{"formula": "Ba3Ti3O6(BO3)2", "sg": "P-62m", "xc": "G0W0@r2SCAN", "n-type Fermi surface complexity factor N_v*K* from G0W0": 1.5, "smallest principal electron effective mass (G₀W₀) [m0]": 0.71, "assured n-type complexity factor calculated with G0W0": 1.5, "assured electron DOS mass m_de from one-shot GW [m0]": 2.16}
{"formula": "AgIn2PSe2", "sg": "I-4m2", "xc": "G0W0@r2SCAN", "n-type Fermi surface complexity factor N_v*K* from G0W0": 0.9, "smallest principal electron effective mass (G₀W₀) [m0]": 0.08, "G0W0 electron effective mass along the heaviest direction [m0]": 0.10, "assured n-type complexity factor calculated with G0W0": 0.9, "assured electron DOS mass m_de from one-shot GW [m0]": 0.08}